| Crystal | Space group | System | Functional | Remark | Result |
|---|---|---|---|---|---|
| a-InGaZnO₄ | - | O atom (bonded to 1 In and 2 Ga; 2.46 Å from the defect) at an O vacancy holding one H (charge +1; as H on metal; the missing O was bonded to 3 In and 1 Ga; nearest metals In at 2.2 Å, Ga at 2.3 Å, In at 2.3 Å, In at 2.7 Å and Ga at 3.6 Å) | DFT-r2SCAN | such values missed their lab check; a learned potential made the glass | ¹⁷O C_Q 4.47 MHz; ηQ 0.79 |
| AB-type thermal ALD of Ru on Ru(0001) (A = Ru(C₆H₆)(chd), B = H₂) | - | doses: 10 Pa for 2 s then 100 Pa for 10 s, with 5 s purges, chd: 1,3-cyclohexadiene | a mean-field microkinetic model on RPBE//rev-vdW-DF2 (worse than guessing on published processes) | this model missed its lab check; the model has no sink for the precursor's carbon, so any that stays limits growth; no growth of Ru; that may be false, as this functional puts deposition too far uphill | net Ru atom uptake per ALD cycle at 100 °C 0.00 atoms/nm²; net Ru atom uptake per ALD cycle at 200 °C 0.00 atoms/nm²; net Ru atom uptake per ALD cycle at 300 °C 0.00 atoms/nm²; net Ru atom uptake per ALD cycle at 400 °C 0.00 atoms/nm² |
| H-terminated Si(111) with one H per top-layer Si atom | - | lateral cell area of 1.15 nm² | HSE06//r²SCAN+rVV10 | - | valence band maximum of the slab's upper half relative to vacuum -5.15 eV; vacuum-referenced CBM projected on the upper half of the slab -3.44 eV |
| a free-standing (001) film of 6 cation layers cut from monoclinic (P21/c) Hf0.5Zr0.5O2 | - | Hf and Zr in alternate planes, with 1 NH3 taken up on each face per 27 Å² cell | HSE06 on r²SCAN+rVV10 geometries | not checked against measurements; sensitive to the arrangement of H; the k-mesh can miss a band edge | ionization energy (IE) on the side with the higher vacuum energy 6.70 eV; ionization energy (IE) on the side with the lower vacuum energy 6.55 eV; EA (higher-vacuum-level surface) 1.82 eV; E_vac − E_CBM on the side where the vacuum level is lower 1.66 eV; computed energy gap (counting any surface states) 4.89 eV |
| fluorinated m-HfO₂(1̄11) with 18.3 F/nm² | - | reaction Hf* + CO(g) → Hf(CO)* at a top Hf atom (originally bonded to already come out onto the surface, 6.3 Å from its site, and has 6 F), reconstructed surface, 1.31 nm² cell | HSE06-D3(BJ)//r²SCAN+rVV10 | not checked against measurements; a state may be metastable; the surface has many rebuilt forms, and lower ones may exist; the surface is metastable, as it has a lower form | reaction energy of the ligand uptake step -0.13 eV |
| HfO₂ (polar orthorhombic Pca2₁) doped with Sb on 18.8% of the cation sublattice and charge-balanced by vacancies on 4.69% of O sites | - | stress-free, one Hf₂₆Sb₆O₆₁ SQS, monodomain, 1 = long axis, 3 = polarization direction with fluorite as the nonpolar reference | DFT-HSE06 | not checked against measurements | elastic stiffness C11 241 GPa; elastic stiffness C22 284 GPa; elastic stiffness C33 306 GPa; elastic stiffness C23 97 GPa; elastic stiffness C13 61 GPa; elastic stiffness C12 92 GPa |
| 4H-SiC | - | N_C-Hᵢ complex, at the k site of C, total magnetic moment 1 μ_B for q = +1 and 0 μ_B for q = 0 | DFT-HSE06 | one charge is never the lowest (negative U); such energies were too low in their lab check | vertical emission energy for radiative electron capture at charge state +1 1.79 eV; optical ionization energy (vertical) for hole detrapping from charge +1 1.35 eV |
| TiO₂ (structure type: anatase) | - | (101) thin film, 0% in-plane biaxial strain, I41/amd, in the ideal anatase cell setting | DFT (LDA) | the same calculation in PBEsol on the r2SCAN+rVV10 structure missed its lab check | high-frequency dielectric constant along a 6.90; clamped-ion permittivity along the b axis 6.90; high-frequency dielectric constant along c 6.29 |
| bixbyite In₂O₃ | No. 206 | Cu_In, indium site having 6 oxygen neighbours, mean distance 2.18 Å, excess of spin-up over spin-down worth 2 μB at charge 0 and 1 μB at charge -1, charge -1 relaxed to a metastable form | HISS | from an extrapolated curve; such barriers missed their lab check, and real ones can be far lower | classical activation energy for electron capture at charge 0, from the CC diagram 0.11 eV |
| adsorbed CHNH₂ on Mo(111) | - | - | optB88-vdW//rev-vdW-DF2 | the same calculation in rev-vdW-DF2 missed its lab check | formation energy E_f with respect to gaseous CH₄, NH₃ and H₂ 0.63 eV |
| cubic BAs | - | Hᵢ-Hᵢ complex, charge 0, atom: B with 1 H at 1.18 Å and 3 As at 2.03 to 2.04 Å, 1.2 Å from the defect | r²SCAN ΔSCF | such values missed their lab check, which had only other elements | binding-energy shift of the B 1s photoemission peak from its position in the defect-free material -0.94 eV; B 1s initial-state CLS vs. defect-free bulk -1.10 eV; final-state term of the B 1s CLS (referenced to the defect-free bulk) 0.16 eV |
| Pt(111) with a single adatom | - | lateral cell area of 1.67 nm² | r²SCAN+rVV10 | r2SCAN+rVV10's magnetism here may be an artefact | work function 5.66 eV |
| a-Si₃N₄ surface bearing 4.3 NH₂ groups and 4.3 NH groups per nm² | - | reaction N-H* + MoO2Cl2 → N-MoO2Cl* + HCl at a full inhibitor layer of 1,2-ethanedithiol (bound by ethanedithiol + NH2* → C2H5S2* + NH3; 3.4 per nm²), lateral cell area: 1.16 nm² | r²SCAN+rVV10 | not checked against measurements; its edge-sharing tetrahedra may be unusually reactive; one patch of a glass that a learned potential made; the reference layer relaxed to a lower form; the slab has a lower form | ΔE‡ relative to the separated reactants 0.67 eV; reaction barrier from the adsorbed state 1.37 eV; reaction energy to the adsorbed products, relative to the separated reactants 0.33 eV; energy of the separated products relative to the separated reactants 0.42 eV |
| Hf₀.₅Zr₀.₅O₂ (polar orthorhombic Pca2₁) doped with Mg on 3.12% of the cation sublattice and charge-balanced by vacancies on 1.56% of O sites | - | Zr₁₆Hf₁₅MgO₆₃ SQS (one configuration), (111) film strained biaxially by -3%, collective polarization reversal, o-t-o path | r²SCAN+rVV10 | the tetragonal structure is no minimum here, so the path may pass by others | average volume per cation in the transition-state structure 32.95 Å^3; computed energy gap (at the transition state) 4.22 eV |
| hydroxylated α-Al2O3(0001), with 5.1 terminal OH and 5.1 bridging OH per nm² | - | band of the bend of OH bonded to three Al (the higher in wavenumber of 2 such; 7 modes per cell), 1.4 nm² cell | DFT-PBEsol | such values missed their lab check in r2SCAN+rVV10 | intensity-weighted ⟨ν̃_harm⟩ 1025 cm^-1 |
| Si dangling bond back-bonded to two Si and one O near the SiO₂/Si(001) interface | - | 1.2 Å into the Si from interface 1, total charge 0, reaction: Si-H + H2O → Si-OH + H2 | DFT-HSE06 | one path at one site in one model; the products have a lower arrangement; not checked against measurements | energy of the transition state relative to the final state 1.15 eV; reaction energy (negative = exothermic) 0.23 eV |
| gas-phase reaction Nb(NEtMe)5 + H2O → Nb(NEtMe)4(OH) + HNEtMe | - | - | ωB97M-V//PBE0-D3(BJ) | not checked against measurements | ΔH_rxn at 298 K -48.2 kJ mol⁻¹; Gibbs energy change on reaction at 298 K and 1 bar -67 kJ mol⁻¹; Gibbs energy change on reaction at 500 K and 1 bar -79 kJ mol⁻¹; Gibbs energy change on reaction at 700 K and 1 bar -90 kJ mol⁻¹ |
| reaction Zn(Me-amd)* → Zn* + Me-amd* on Cu(111) | - | Me-amd: N,N'-dimethylacetamidinate | rev-vdW-DF2 | the saddle has no imaginary mode on a rigid slab | r(Zn···N) of the scissile bond in the transition structure 2.56 Å; net adsorbate charge at the transition state from Bader analysis -0.25 e; ΔZPE‡ (forward) -0.01 eV |
| OH-terminated α-cristobalite SiO₂(101) with 4.9 single Si-OH groups per nm² | - | band of the Si-I stretch of I bonded to Si (mixed with the skeletal bend at SiH2 bonded to I and O; one mode per cell) at the reacting site after the step O-H* + SiH2I2 → O-SiH2I* + HI, lateral cell size 1.6 nm² | r²SCAN+rVV10 | not checked against measurements; the product may have lower forms; less sure, as it couples to atoms that were held | infrared intensity per cell for polarization perpendicular to the surface 3.5 km/mol |
| HfSiO₄ | No. 141 | V_O, spin magnetic moments of 0 and 1 μB in charge states 0 and -1, respectively | HISS | one charge is never the lowest (negative U); the carrier changes its orbital on the way; such barriers missed their lab check, and real ones can be far lower | nonradiative electron capture barrier in the Marcus approximation, charge state 0 before capture 0.02 eV |
| hexagonal wurtzite ZnO(0001) slab between the Ta-terminated (111) surfaces of two TaN electrodes shorted together | - | thickness 8 cation planes, NaCl-type TaN strained to the film, monodomain | RPBE on r²SCAN+rVV10 geometries | not checked against measurements; an interface reacted; sensitive to the k-mesh; carriers spilled into the film in r2SCAN+rVV10, so barriers and fields reflect a pinned band edge, not the interface | out-of-plane internal field E_int in the film (positive if parallel to the polarization) -0.1 MV/cm |
| gas-phase electron-impact dissociative ionization e + YF₃ → YF₂⁺ + F + 2e | - | - | CCSD(T)//ωB97X-D3(BJ) | not checked against measurements | thermochemical threshold Eth(0 K) 13.20 eV |
| the gas-phase ion-pair formation e⁻ + SiCl(NHMe) → SiCl⁻ + NHMe⁺ (rearranged) + e⁻ | - | - | B2GP-PLYP-D3(BJ)//ωB97X-D3(BJ) | not checked against measurements | thermochemical threshold Eth(0 K) 9.07 eV |
| amorphous mixed oxide of indium, gallium and zinc in the atomic proportions 1:4:1 | - | O atom (bonded to 3 Ga; 2.90 Å from the defect) at an O vacancy holding one H (charge +1; as H on metal; the missing O was bonded to 3 Ga; nearest metals Ga at 1.8 Å, Ga at 2.0 Å, Ga at 2.1 Å, Ga at 2.8 Å and Ga at 3.4 Å) | HSE06 on r²SCAN geometries | such values missed their lab check; a learned potential made the glass | ¹⁷O C_Q 6.35 MHz |